Calculated properties

r²SCAN run on CrF5Mn (space group #15), Cd(Cr) center, 16.7% Cd finished: total spin magnetic moment of the cell = 44 Bohr magnetons, max. atomic spin moment m_s = 4.255 Bohr magnetons